GaAl2P3 [P3m1], (11-20) surface, 3.9 Å film
functional: revPBE
electron affinity: 3.51 eV

tetragonal LiBeAs [P4/nmm, #129], (001)-oriented surface, thickness t = 18.2 Å
functional: vdW-DF-C09
electron affinity: 1.92 eV